Computed values

cubic ScZrC(211) surface (No. 216) was studied in r²SCAN, where its surface energy equals 1.85 J/m². Within r²SCAN, monoclinic TiSi₂O₆(101) surface (No. 15) is found to have a surface energy of 0.89 J/m². Within r²SCAN, orthorhombic K₃BaTcSb₃F₂₄(001) surface (No. 25) (remark: perhaps lowered by a distortion) is found to have a surface energy of 0.60 J/m². The (100) surface of Zr6Pd7Sn10 (C222) was studied in r²SCAN, where its surface energy equals 0.58 J/m². Within r²SCAN, monoclinic Cs₅Rb₁₀Cu₁₅SbO₄(AsO₄)₉(150) surface (No. 8) (remark: may be polar) is found to have a surface energy of 0.47 J/m². Within r²SCAN, half-Heusler ZrRuTe(111) surface (remark: may be polar) is found to have a surface energy of 1.59 J/m². Within r2SCAN+rVV10, monoclinic BiAsS₄(011) surface (No. 4) is found to have a surface energy of 0.22 J/m². Within r2SCAN+rVV10, the (0001) surface of TiSn27O42 (R3) is found to have a surface energy of 0.13 J/m². orthorhombic Pd₆Hg₂Sb(151) surface (No. 65) was studied in r²SCAN, where its surface energy equals 1.07 J/m². Within r²SCAN, trigonal Ba₁₃Au₁₄Sb₁₄(011̄1) surface (No. 147) is found to have a surface energy of 0.56 J/m². Within r²SCAN, rhombohedral Fe₃Te₄(112̄3) surface (No. 148) (remark: perhaps lowered by a distortion) is found to have a surface energy of 0.14 J/m². Within r²SCAN, hexagonal RuAl₂(0001) surface (No. 180) is found to have a surface energy of 1.99 J/m². Within r²SCAN, cubic La₃Cu₃Sb₄(100) surface (No. 220) (remark: may be polar) is found to have a surface energy of 1.05 J/m². hexagonal Zr₂Be₂Cl(0001) surface (No. 194) was studied in r²SCAN, where its surface energy equals 0.57 J/m². Within r²SCAN, triclinic Mg₈Cd₃InTe₁₂(010) surface (No. 1) is found to have a surface energy of 0.30 J/m². monoclinic TlBa₂SbO₆(112̄) surface (No. 12) was studied in r²SCAN (remark: may be polar), where its surface energy equals 1.09 J/m². Within r²SCAN, cubic Fe₃PtB(110) surface (No. 221) (remark: perhaps lowered by a distortion) is found to have a surface energy of 1.43 J/m². wurtzite gallium(III) arsenide(101̄0) surface (No. 186) was studied in r²SCAN, where its surface energy equals 0.61 J/m². In experiments on GaAs (F-43m), the surface energy is 0.73 J/m² (single crystal, (110) face, indentation bend fracture). The (01-12) surface of Ag3Br4 (R-3m) was studied in r2SCAN+rVV10 (remark: perhaps lowered by a distortion), where its surface energy equals 0.30 J/m². Within r2SCAN+rVV10, rhombohedral Zr₁₅Ag₂Hg₂Sb(101̄4) surface (No. 167) is found to have a surface energy of 1.97 J/m². Within r2SCAN+rVV10, orthorhombic Ca₂BiRu₂O₇(100) surface (No. 36) is found to have a surface energy of 1.07 J/m². Within r²SCAN, triclinic Zn₈Ga₃CrO₈N₄(100) surface (No. 1) is found to have a surface energy of 1.25 J/m². tetragonal Ti₄Tc₄Si₇(312) surface (No. 139) was studied in r²SCAN, where its surface energy equals 1.99 J/m². Within r²SCAN, the (0001) face of rhombohedral scandium aluminate (ScAlO₃) (No. 161) (remark: may be polar) is found to have a surface energy of 1.99 J/m².